FeZn2 (Cmcm), (110) surface, 10.2 Å film by HSE06 (remark: doubtful) -> vacuum work function 4.3 eV
pinchite (Hg₅O₄Cl₂), substitutional sulfur impurity at the oxygen site, substitution level 1/16 by SevenNet-l3i5 (machine-learned potential) -> ΔE_sub 0.4 eV
tetragonal Zr₅Mo (No. 123), substitutional manganese impurity at the zirconium site (next to 4 Mo and 9 Zr), substitution level 1/20 by HSE06 (remark: doubtful: the cells may differ in a second way, such as a distortion that only some of them made, so their differences needn't come from the stated change) -> ΔE_sub 0.2 eV
Sc5Si3 (P63/mcm) by PBEsol+SOC -> density of states within about 0.4 eV of the Fermi energy 0.701 states/eV per atom
rhombohedral Ta₂NbCo₉ (No. 166) by PBEsol -> density of states within about 0.4 eV of the Fermi energy 1.102 states/eV per atom, G_H 140.0 GPa, aggregate Young's modulus Y (VRH) 358.6 GPa, C11 469.1 GPa, C12 184.9 GPa, C13 157.6 GPa
Sc5Ga2N7 (C2/m) by PBEsol -> ΔH_f -1.5 eV per atom
orthorhombic chromium diarsenide (CrAs₂) (No. 36), (0 1 0)-oriented surface, t_film = 22.7 Å by MS-B86bl -> calculated band gap E_g 0.0 eV
orthorhombic InAl₂As₃ (No. 31), substitutional lead impurity at the indium site, substitution level 1/4 by LDA -> calculated E_gap (HOMO-LUMO) 0.000 eV
AlGaS3 (Cc) by LDA (remark: doubtful: it includes the strain energy of another functional's geometry) -> ΔE_mix vs. I41md Ga₂S₃ and I41md Al₂S₃ 2.195 meV/atom
trigonal Sn₂GeS₂Se₄ (No. 156), substitutional bismuth impurity at the tin site (next to 3 S and 3 Se), substitution level 1/8 by r2SCAN+D3(BJ) -> ΔE_sub 1.3 eV
hexagonal lanthanum aluminum germanide (LaAlGe) (No. 187), neutral aluminum-site vacancy, 24-atom supercell, referenced to the pure elements by PBEsol -> E_form 0.8 eV
delafossite PtCoO₂, substitutional fluorine impurity at the oxygen site, substitution level 1/14 by N12 (remark: doubtful: it includes the strain energy of another functional's geometry) -> ΔE_sub 0.7 eV